- TiVO₄ (100) in P4̄2₁m, 9.1 Å film: r2SCAN meta-GGA electron affinity 5.45 eV
- HfTaNbC₃ in P3m1, substitutional Zr impurity at the Nb site, 1 in 4: WC density of states N(E) averaged over approximately EF ± 0.4 eV 0.283 states/eV per atom
- K₄HgPAs in R3m: DFT (PBEsol) lattice constant a 5.644 Å, length of lattice vector c 27.25 Å
- PdNiSi₂ (110) in Pmm2, 6.8 Å film: r2SCAN+rVV10 density of states N(E) averaged over approximately EF ± 0.2 eV 0.308 states/eV per atom